Relaxed structures from a DFT study of interstitial He at the 90° Shockley partial in Ge (Fd-3m)

They can include metastable forms and reference structures, such as a clean host or a free molecule. Learned potentials proposed many of the starting structures, and made any amorphous part.

The defect in the dipole's cell (Ge576He), relaxed in r2SCAN:
577
Lattice="19.6782 -19.7375 0.0104 21.9969 19.7375 -0.0297 0 0 16.0607" pbc="T T T"
Ge 20.506 -16.854 0.015
Ge 22.787 -16.016 0.014
Ge 15.737 -13.564 0.012
Ge 22.696 -13.558 0.01
Ge 18.055 -12.736 0.014
Ge 24.975 -12.692 0.007
Ge 11.01 -10.292 0.016
Ge 18.022 -10.269 0.01
Ge 24.949 -10.249 0.004
Ge 20.344 -9.45 0.008
Ge 20.373 -6.988 0.009
Ge 27.271 -6.99 -0.005
Ge 15.733 -6.158 0.003
Ge 22.696 -6.166 0.004
Ge 29.579 -6.186 0.017
Ge 8.612 -6.143 0.009
Ge 8.528 -3.666 -0.002
Ge 15.834 -3.688 0.003
Ge 22.797 -3.705 0.005
Ge 29.616 -3.739 0.026
Ge 3.829 -2.876 0.021
Ge 18.206 -2.878 0.002
Ge 25.127 -2.885 -0.003
Ge 18.519 -0.425 0.009
Ge 1.13 0.416 0.032
Ge 20.852 0.419 -0.01
Ge 35.529 2.819 0.003
Ge 7.673 2.919 -0.005
Ge 21.149 2.871 0.001
Ge 14.357 3.021 0.017
Ge 30.615 3.617 0.034
Ge 23.496 3.703 0
Ge 37.83 3.707 -0.004
Ge 16.66 3.766 0.003
Ge 30.651 6.109 0.013
Ge 16.721 6.202 0.006
Ge 23.609 6.165 -0.001
Ge 33.004 6.941 -0.012
Ge 19.027 7.007 -0.001
Ge 25.95 6.977 0
Ge 25.982 9.446 -0.002
Ge 12.159 9.459 -0.014
Ge 19.048 9.454 0.001
Ge 14.459 10.256 0.023
Ge 21.351 10.282 -0.007
Ge 28.315 10.262 0.009
Ge 21.315 12.74 -0.009
Ge 28.29 12.74 -0.004
Ge 16.723 13.504 -0.016
Ge 23.62 13.565 -0.011
Ge 23.524 16.026 -0.013
Ge 18.898 16.835 -0.016
Ge 3.496 -0.412 0.082
Ge 7.95 0.45 0.072
Ge 14.434 12.689 0.057
Ge 31.931 -2.98 0.154
Ge 13.924 0.643 0.275
Ge 32.535 -0.648 0.688
Ge 11.604 0.65 1.305
Ge 34.823 -0.641 1.729
Ge 11.043 3.003 1.841
Ge 12.198 -6.081 1.944
Ge 12.234 -3.576 1.875
Ge 28.801 -0.448 1.949
Ge 24.321 0.409 1.948
Ge 8.717 7.069 1.938
Ge 17.049 -16.853 2.022
Ge 19.342 -16.013 2.024
Ge 19.236 -13.556 2.018
Ge 26.125 -13.525 1.999
Ge 14.506 -12.795 2.018
Ge 21.539 -12.73 2.015
Ge 14.502 -10.297 2.01
Ge 21.504 -10.273 2.012
Ge 28.378 -10.247 1.982
Ge 16.841 -9.463 2.02
Ge 30.691 -9.492 2.002
Ge 9.839 -9.435 2.026
Ge 23.807 -9.438 2.013
Ge 30.684 -7.074 2.008
Ge 16.875 -6.983 2.023
Ge 23.834 -6.987 2.011
Ge 9.844 -6.925 2.013
Ge 19.22 -6.17 2.018
Ge 26.144 -6.169 2.003
Ge 5.034 -3.687 2.035
Ge 19.325 -3.702 2.022
Ge 26.235 -3.716 2.005
Ge 35.23 -3.03 2.012
Ge 21.673 -2.875 2.011
Ge 28.546 -2.909 2.04
Ge 7.356 -2.825 2.044
Ge 14.678 -2.815 1.988
Ge 21.955 -0.419 1.995
Ge 17.49 0.425 2.039
Ge 39.373 0.42 1.988
Ge 4.265 2.888 2.015
Ge 17.717 2.882 2.016
Ge 24.651 2.862 1.997
Ge 34.169 3.529 1.996
Ge 20.039 3.706 2.011
Ge 27.044 3.651 1.992
Ge 6.509 3.77 1.98
Ge 13.272 3.899 1.998
Ge 27.126 6.132 1.997
Ge 34.161 6.053 1.992
Ge 20.145 6.163 2.007
Ge 13.299 6.304 2.011
Ge 29.489 6.926 2.04
Ge 15.609 7.036 2.014
Ge 22.465 6.995 2.005
Ge 29.506 9.43 2.016
Ge 15.612 9.463 2.026
Ge 22.499 9.458 2.004
Ge 17.904 10.28 2.009
Ge 24.821 10.281 2.003
Ge 17.867 12.723 2.007
Ge 24.795 12.748 2.001
Ge 20.153 13.555 2
Ge 27.115 13.582 2.003
Ge 20.053 16.006 1.992
Ge 22.331 16.847 1.993
Ge 22.02 19.31 2.003
Ge 32.972 -6.281 2.103
Ge 15.177 -0.384 2.085
Ge 4.67 0.436 2.088
Ge 31.706 2.76 2.104
Ge 32.959 -3.857 2.164
Ge 7.085 -0.354 2.197
Ge 31.114 0.34 2.414
Ge 11.741 -0.356 3.608
Ge 35.767 0.353 3.832
Ge 11.13 -2.764 3.91
Ge 38.179 -0.438 3.937
Ge 27.666 0.381 3.933
Ge 9.887 3.856 3.862
Ge 9.873 6.279 3.921
Ge 20.515 -16.85 4.031
Ge 22.793 -16.008 4.032
Ge 15.728 -13.583 4.02
Ge 22.692 -13.558 4.024
Ge 18.049 -12.75 4.023
Ge 24.979 -12.727 4.017
Ge 11.007 -10.303 4.028
Ge 18.022 -10.283 4.021
Ge 24.94 -10.283 4.015
Ge 20.344 -9.46 4.02
Ge 27.232 -9.464 3.998
Ge 13.335 -9.428 4.009
Ge 20.377 -6.997 4.019
Ge 27.235 -7.037 4.009
Ge 13.351 -6.923 3.986
Ge 29.544 -6.305 4.012
Ge 22.697 -6.166 4.017
Ge 8.683 -6.055 4.031
Ge 15.713 -6.13 4.028
Ge 29.57 -3.899 4.024
Ge 36.339 -3.777 4.047
Ge 22.801 -3.709 4.013
Ge 15.788 -3.648 4.035
Ge 8.67 -3.533 4.024
Ge 3.8 -2.886 4.032
Ge 18.182 -2.863 4.031
Ge 25.123 -2.884 4.008
Ge 3.477 -0.422 4.037
Ge 25.35 -0.427 3.984
Ge 1.151 0.426 4.011
Ge 20.867 0.417 4.038
Ge 28.162 2.813 4.033
Ge 35.487 2.825 3.977
Ge 14.293 2.909 3.982
Ge 21.162 2.872 4.016
Ge 7.622 3.018 4.014
Ge 16.605 3.713 4.019
Ge 23.51 3.7 4.005
Ge 37.81 3.686 3.988
Ge 16.698 6.166 4.021
Ge 23.621 6.168 4.007
Ge 32.999 6.924 4.01
Ge 19.008 6.984 4.013
Ge 25.966 6.983 4.003
Ge 12.16 7.074 4.015
Ge 19.037 9.435 4.012
Ge 12.153 9.492 4.022
Ge 26.001 9.462 4.005
Ge 14.467 10.245 4.042
Ge 21.34 10.271 4.012
Ge 28.34 10.297 4.014
Ge 21.306 12.728 4.009
Ge 28.338 12.794 4.006
Ge 16.721 13.52 4.026
Ge 23.608 13.554 4.006
Ge 23.503 16.011 4
Ge 18.904 16.847 4
Ge 18.496 -0.409 4.089
Ge 14.034 0.447 4.064
Ge 30.609 3.572 4.144
Ge 30.645 6.079 4.079
Ge 14.45 12.666 4.077
Ge 31.8 -3.005 4.183
Ge 8.05 0.629 4.3
Ge 31.236 -0.653 4.721
Ge 10.36 0.642 5.342
Ge 28.914 -0.644 5.747
Ge 39.353 0.411 5.942
Ge 10.921 2.983 5.871
Ge 17.018 -16.863 6.032
Ge 19.321 -16.027 6.036
Ge 19.225 -13.567 6.035
Ge 26.124 -13.509 6.039
Ge 14.553 -12.741 6.028
Ge 21.529 -12.742 6.033
Ge 14.527 -10.263 6.014
Ge 21.493 -10.284 6.031
Ge 28.385 -10.257 6.001
Ge 23.797 -9.457 6.023
Ge 30.685 -9.46 6.037
Ge 9.838 -9.444 6.037
Ge 16.861 -9.446 6.026
Ge 16.891 -6.977 6.023
Ge 23.817 -7.009 6.025
Ge 30.679 -7.039 6.045
Ge 9.844 -6.938 6.034
Ge 19.233 -6.166 6.025
Ge 26.122 -6.204 6.018
Ge 12.192 -6.091 6.01
Ge 26.182 -3.768 6.02
Ge 5.016 -3.709 6.028
Ge 19.342 -3.705 6.024
Ge 12.22 -3.587 5.985
Ge 28.486 -3.022 6.007
Ge 21.69 -2.874 6.023
Ge 35.171 -2.922 6.028
Ge 7.318 -2.822 6.02
Ge 34.893 -0.454 5.952
Ge 21.985 -0.421 6.034
Ge 24.321 0.422 6.014
Ge 4.272 2.901 6.028
Ge 17.703 2.874 6.029
Ge 24.635 2.875 6.022
Ge 13.232 3.744 5.998
Ge 20.035 3.699 6.021
Ge 27.008 3.686 6.02
Ge 34.315 3.664 6.024
Ge 6.521 3.794 6.043
Ge 34.231 6.141 6.013
Ge 13.267 6.19 6.007
Ge 20.143 6.16 6.02
Ge 27.11 6.156 6.021
Ge 8.733 7.048 5.957
Ge 15.574 6.991 6.029
Ge 22.467 6.984 6.016
Ge 15.594 9.431 6.046
Ge 22.499 9.447 6.016
Ge 29.498 9.451 6.029
Ge 17.896 10.246 6.021
Ge 24.821 10.267 6.015
Ge 17.87 12.688 6.018
Ge 24.789 12.734 6.01
Ge 20.148 13.556 6.014
Ge 27.107 13.562 6.012
Ge 20.059 16.014 6.011
Ge 22.34 16.852 6.009
Ge 22.04 19.32 5.982
Ge 32.978 -6.266 6.089
Ge 32.954 -3.845 6.143
Ge 14.632 -2.814 6.069
Ge 6.805 -0.384 6.129
Ge 4.503 0.433 6.068
Ge 17.317 0.43 6.097
Ge 31.99 2.799 6.135
Ge 29.465 6.962 6.052
Ge 14.892 -0.346 6.204
Ge 32.614 0.387 6.435
Ge 10.229 -0.389 7.62
Ge 10.851 -2.801 7.916
Ge 27.949 0.344 7.851
Ge 36.041 0.381 7.923
Ge 9.889 3.843 7.912
Ge 20.506 -16.854 8.045
Ge 22.787 -16.016 8.044
Ge 15.736 -13.564 8.042
Ge 22.696 -13.558 8.04
Ge 18.055 -12.735 8.044
Ge 24.975 -12.692 8.037
Ge 11.009 -10.296 8.046
Ge 18.022 -10.268 8.04
Ge 24.948 -10.249 8.034
Ge 13.345 -9.454 8.024
Ge 20.345 -9.449 8.038
Ge 27.25 -9.432 8.009
Ge 13.378 -6.965 8.001
Ge 20.375 -6.986 8.039
Ge 27.27 -6.992 8.025
Ge 15.732 -6.159 8.033
Ge 22.7 -6.162 8.034
Ge 29.577 -6.19 8.047
Ge 8.612 -6.143 8.04
Ge 36.323 -3.796 8.012
Ge 8.528 -3.667 8.029
Ge 15.834 -3.689 8.033
Ge 22.805 -3.701 8.035
Ge 18.207 -2.878 8.032
Ge 25.137 -2.876 8.026
Ge 18.521 -0.425 8.039
Ge 25.521 -0.432 7.959
Ge 38.345 -0.435 7.985
Ge 20.855 0.418 8.019
Ge 28.209 2.812 7.986
Ge 35.526 2.82 8.033
Ge 7.673 2.919 8.026
Ge 21.152 2.871 8.032
Ge 14.356 3.021 8.047
Ge 23.5 3.702 8.03
Ge 37.828 3.708 8.025
Ge 16.659 3.766 8.034
Ge 30.651 6.088 8.044
Ge 16.721 6.202 8.037
Ge 23.61 6.164 8.029
Ge 9.865 6.265 7.966
Ge 32.999 6.935 8.019
Ge 12.164 7.038 8.009
Ge 19.026 7.007 8.029
Ge 25.952 6.974 8.031
Ge 25.983 9.444 8.028
Ge 12.159 9.459 8.017
Ge 19.048 9.454 8.032
Ge 21.351 10.282 8.023
Ge 28.316 10.26 8.04
Ge 21.316 12.739 8.021
Ge 28.29 12.739 8.026
Ge 16.72 13.507 8.015
Ge 23.62 13.566 8.019
Ge 23.525 16.026 8.017
Ge 18.895 16.835 8.015
Ge 29.611 -3.744 8.056
Ge 3.83 -2.876 8.051
Ge 3.497 -0.412 8.112
Ge 1.132 0.417 8.06
Ge 7.951 0.45 8.102
Ge 30.622 3.584 8.068
Ge 14.458 10.257 8.054
Ge 14.432 12.689 8.089
Ge 31.922 -2.983 8.185
Ge 13.923 0.643 8.305
Ge 32.483 -0.641 8.717
Ge 11.604 0.65 9.335
Ge 34.797 -0.631 9.753
Ge 12.233 -3.576 9.905
Ge 11.042 3.003 9.872
Ge 19.237 -13.555 10.048
Ge 26.125 -13.525 10.029
Ge 14.506 -12.794 10.048
Ge 21.539 -12.73 10.045
Ge 14.503 -10.297 10.041
Ge 21.504 -10.273 10.042
Ge 28.378 -10.247 10.013
Ge 16.842 -9.462 10.05
Ge 30.691 -9.493 10.032
Ge 23.807 -9.438 10.043
Ge 30.683 -7.075 10.039
Ge 23.835 -6.986 10.042
Ge 9.844 -6.926 10.043
Ge 19.221 -6.169 10.048
Ge 26.145 -6.168 10.034
Ge 12.198 -6.082 9.973
Ge 26.236 -3.714 10.036
Ge 35.221 -3.02 10.04
Ge 21.676 -2.874 10.04
Ge 14.678 -2.815 10.018
Ge 21.965 -0.419 10.02
Ge 28.809 -0.45 9.989
Ge 24.337 0.407 9.967
Ge 39.375 0.421 10.012
Ge 4.265 2.888 10.045
Ge 17.717 2.882 10.045
Ge 24.658 2.86 10.025
Ge 34.173 3.53 10.029
Ge 27.055 3.645 10.021
Ge 20.039 3.706 10.04
Ge 6.51 3.77 10.011
Ge 13.271 3.899 10.028
Ge 27.129 6.127 10.027
Ge 34.161 6.053 10.023
Ge 20.146 6.163 10.037
Ge 13.299 6.304 10.041
Ge 15.609 7.036 10.045
Ge 22.465 6.995 10.035
Ge 8.717 7.069 9.968
Ge 29.508 9.426 10.045
Ge 22.499 9.457 10.034
Ge 17.904 10.28 10.038
Ge 24.821 10.281 10.032
Ge 17.866 12.723 10.036
Ge 24.795 12.748 10.03
Ge 20.153 13.555 10.03
Ge 27.116 13.582 10.033
Ge 20.054 16.006 10.021
Ge 22.332 16.848 10.022
Ge 22.022 19.31 10.03
Ge 17.05 -16.853 10.05
Ge 19.343 -16.013 10.053
Ge 9.839 -9.436 10.055
Ge 16.876 -6.982 10.052
Ge 32.97 -6.278 10.134
Ge 5.034 -3.687 10.064
Ge 19.327 -3.702 10.051
Ge 28.549 -2.911 10.073
Ge 7.356 -2.825 10.074
Ge 15.176 -0.384 10.115
Ge 4.671 0.436 10.118
Ge 17.489 0.425 10.068
Ge 31.712 2.761 10.144
Ge 29.492 6.921 10.068
Ge 15.611 9.463 10.056
Ge 32.954 -3.853 10.197
Ge 7.085 -0.354 10.227
Ge 31.102 0.352 10.458
Ge 11.74 -0.356 11.638
Ge 35.777 0.355 11.847
Ge 11.131 -2.764 11.94
Ge 9.887 3.856 11.893
Ge 24.979 -12.727 12.047
Ge 24.94 -10.283 12.046
Ge 20.345 -9.459 12.05
Ge 27.232 -9.464 12.029
Ge 13.336 -9.428 12.039
Ge 20.377 -6.997 12.049
Ge 27.235 -7.037 12.04
Ge 13.351 -6.923 12.016
Ge 29.545 -6.306 12.043
Ge 22.697 -6.166 12.047
Ge 22.8 -3.709 12.044
Ge 25.122 -2.885 12.039
Ge 25.344 -0.428 12.014
Ge 38.187 -0.438 11.96
Ge 1.152 0.426 12.04
Ge 27.657 0.383 11.961
Ge 35.494 2.825 12.007
Ge 14.293 2.909 12.012
Ge 21.162 2.872 12.043
Ge 7.621 3.018 12.045
Ge 16.605 3.712 12.048
Ge 23.51 3.7 12.031
Ge 37.815 3.687 12.018
Ge 23.621 6.167 12.036
Ge 9.873 6.279 11.952
Ge 33 6.925 12.041
Ge 19.008 6.983 12.043
Ge 25.966 6.982 12.03
Ge 12.16 7.073 12.045
Ge 19.037 9.435 12.041
Ge 26.001 9.462 12.033
Ge 21.34 10.271 12.042
Ge 28.34 10.298 12.042
Ge 21.306 12.728 12.038
Ge 28.338 12.794 12.035
Ge 23.608 13.554 12.035
Ge 23.504 16.011 12.029
Ge 18.904 16.847 12.027
Ge 20.515 -16.849 12.061
Ge 22.793 -16.008 12.062
Ge 15.73 -13.582 12.05
Ge 22.692 -13.558 12.054
Ge 18.05 -12.749 12.053
Ge 11.007 -10.302 12.058
Ge 18.023 -10.282 12.052
Ge 8.683 -6.055 12.061
Ge 15.714 -6.13 12.057
Ge 29.571 -3.901 12.057
Ge 36.339 -3.776 12.071
Ge 15.788 -3.648 12.065
Ge 8.67 -3.533 12.054
Ge 3.8 -2.886 12.061
Ge 18.182 -2.863 12.06
Ge 3.478 -0.422 12.067
Ge 18.497 -0.409 12.115
Ge 14.034 0.447 12.094
Ge 20.867 0.417 12.061
Ge 28.165 2.814 12.07
Ge 30.646 6.08 12.111
Ge 16.698 6.166 12.051
Ge 12.153 9.492 12.052
Ge 14.467 10.245 12.072
Ge 14.45 12.667 12.106
Ge 16.721 13.52 12.053
Ge 31.797 -2.994 12.218
Ge 30.615 3.574 12.182
Ge 8.05 0.629 12.331
Ge 31.23 -0.643 12.775
Ge 10.36 0.641 13.373
Ge 28.881 -0.648 13.783
Ge 10.922 2.983 13.901
Ge 14.529 -10.26 14.044
Ge 28.386 -10.257 14.031
Ge 26.12 -6.206 14.049
Ge 12.192 -6.09 14.04
Ge 12.221 -3.587 14.015
Ge 28.481 -3.028 14.037
Ge 34.929 -0.463 13.969
Ge 24.305 0.424 14.039
Ge 39.356 0.411 13.97
Ge 24.628 2.876 14.05
Ge 13.232 3.744 14.028
Ge 20.036 3.698 14.049
Ge 26.998 3.691 14.048
Ge 34.236 6.146 14.044
Ge 13.267 6.189 14.037
Ge 20.143 6.16 14.05
Ge 8.733 7.048 13.987
Ge 22.467 6.984 14.046
Ge 22.499 9.447 14.046
Ge 24.821 10.267 14.044
Ge 17.871 12.688 14.046
Ge 24.789 12.734 14.04
Ge 20.149 13.556 14.044
Ge 27.107 13.562 14.042
Ge 20.06 16.014 14.04
Ge 22.341 16.852 14.038
Ge 22.043 19.32 14.011
Ge 17.02 -16.863 14.062
Ge 19.322 -16.027 14.067
Ge 19.225 -13.567 14.065
Ge 26.124 -13.509 14.07
Ge 14.557 -12.738 14.058
Ge 21.529 -12.742 14.063
Ge 21.493 -10.285 14.061
Ge 23.796 -9.458 14.053
Ge 30.685 -9.46 14.068
Ge 9.838 -9.442 14.067
Ge 16.862 -9.445 14.056
Ge 16.891 -6.976 14.053
Ge 23.815 -7.011 14.056
Ge 30.68 -7.039 14.076
Ge 9.844 -6.936 14.065
Ge 32.98 -6.265 14.118
Ge 19.233 -6.166 14.055
Ge 26.177 -3.77 14.052
Ge 5.016 -3.709 14.058
Ge 19.34 -3.705 14.054
Ge 21.687 -2.874 14.052
Ge 35.177 -2.93 14.056
Ge 7.317 -2.822 14.05
Ge 14.633 -2.814 14.098
Ge 21.975 -0.421 14.061
Ge 4.501 0.433 14.098
Ge 17.319 0.43 14.126
Ge 4.271 2.901 14.059
Ge 17.704 2.874 14.059
Ge 34.327 3.671 14.053
Ge 6.521 3.794 14.073
Ge 27.108 6.16 14.05
Ge 15.574 6.99 14.059
Ge 29.463 6.969 14.08
Ge 15.594 9.43 14.076
Ge 29.496 9.456 14.058
Ge 17.896 10.246 14.05
Ge 32.956 -3.844 14.171
Ge 6.804 -0.384 14.16
Ge 14.893 -0.345 14.233
Ge 32.01 2.808 14.17
Ge 32.673 0.384 14.452
Ge 10.229 -0.388 15.651
He 30.403 0.917 15.775
Ge 10.851 -2.801 15.947
Ge 27.871 0.337 15.884
Ge 9.89 3.843 15.942
Ge 27.251 -9.431 16.039
Ge 13.378 -6.963 16.032
Ge 36.328 -3.8 16.041
Ge 25.474 -0.439 15.996
Ge 38.354 -0.435 16.015
Ge 36.053 0.38 15.954
Ge 28.187 2.82 16.017
Ge 9.866 6.265 15.996
Ge 12.164 7.038 16.039
Ge 13.347 -9.451 16.055
